First-principles data

PET-OMAD-S (machine-learned potential) gives InAl4P5 (R3m, rhombohedral) (at 4.5 GPa) a V/N of 20 Å³/atom.

r2SCAN meta-GGA predicts that GaAlO3 (Cm, monoclinic) has a V/N of 13 Å³/atom.

DFT-LDA predicts that Hf2RuPd (Fm-3m, cubic) has an average DOS within approximately ±0.2 eV of the Fermi level of 0.751 states/eV per atom and an average vF of 4.706 10⁵ m/s.

DFT (PBEsol) predicts that Ru2Ga2Ge (P-3m1) has an incompressibility of 173 GPa.

DFT (PBEsol) predicts that Mg2CdZnO4 (P-4m2, tetragonal) (at 2 GPa) has a lowest optical phonon frequency at Γ (imaginary shown as negative) of 74.70 cm^-1, a direction-averaged lattice contribution to the thermal conductivity at 300 K of 20.14 W m-1 K-1, a lattice thermal conductivity perpendicular to the c axis at 300 K of 25.45 W m-1 K-1, a c-axis component of the lattice thermal conductivity tensor at 300 K of 9.533 W m-1 K-1 and an average κL at 300 K (isotopically pure) of 21.35 W m-1 K-1.

DFT-LDA gives YTi2Al6 (P6/mmm, hexagonal) a V/N of 17 Å³/atom.

rVV10 gives C6Br4O6Ru2 (C2/m, monoclinic) (at 0.5 GPa) a lowest optical phonon frequency at Γ (imaginary shown as negative) of 31.26 cm^-1.

PET-MAD-S 1.6 (machine-learned potential) gives Mg3Hf4Zr2 (P-1, triclinic) (at 4 GPa) (remark: without LO-TO splitting) a highest optical phonon frequency at Γ of 253 cm^-1.

DFT (PBEsol) predicts that Ti3Mg5 (Pmmm, orthorhombic) has an average DOS within approximately ±0.2 eV of the Fermi level of 0.984 states/eV per atom, a spin polarization near EF of -3.58 % and a largest single-site spin moment (m_max) of 0.767 Bohr magnetons.

vdW-DF2 predicts that BaAl2SnO6 (R-3, rhombohedral) has a V/N of 15 Å³/atom.

evGW0@PBEsol predicts that Ca2Ta2O7 (C2/m, monoclinic) has a calculated band gap of 6.8 eV.

DFT (PBEsol) gives La2SbAs (R-3m) a calculated band gap of 0.0 eV.